When Hg3SeTe2 (P3m1, trigonal) is calculated with DFT-PBE (remark: doubtful: the k-mesh, or the interpolation on it, may be too coarse), the transverse speed of sound in a polycrystal is 1.289 km/s and the elastic Debye temperature is 132.2 K.